Simulation summary

Within DFT (r2SCAN), Ba2MgGa4Al3 [P-4m2] is found to have a shear modulus of 36.4 GPa, a Young's modulus of 88.5 GPa, a Poisson ratio of 0.21, a density of 4.68 g/cm³, a hydrostatic bulk modulus of 51.5 GPa and a universal anisotropy index of 0.26.
CoPd2Cu [R-3m, No. 166] was studied in DFT (r2SCAN), where its site moments (Co) equals 2.21 μB and its site moments (Pd) equals 0.20 μB.
1212-type TlSr2CaCu2O7 was studied in DFT (r2SCAN), where its mean Bader basin volume (Tl) equals 18.3 Å³, its mean Bader basin volume (Sr) equals 15.8 Å³, its mean Bader basin volume (Ca) equals 10.8 Å³, its mean Bader basin volume (Cu) equals 9.2 Å³ and its mean Bader basin volume (O) equals 12.9 Å³.
Within DFT (r2SCAN), Sr3Ga4 [Immm] is found to have an interband ε2 (3 eV) of 9.9 and an interband ε2 (5 eV) of 5.9.